{"formula": "RbCeZn2Cl8", "sg": "R-3", "xc": "r2SCAN+U", "electron DOS mass m_de [m₀]": 29, "effective DOS N_c (T = 300 K) [per cm³]": 3.8e+21, "energy separation to the next conduction band of the same spin [eV]": 0.00, "energy offset to the CBM of the other spin channel [eV]": 0.83, "m_dh* [m₀]": 23, "effective density of states for holes at T = 300 K [per cm³]": 2.7e+21}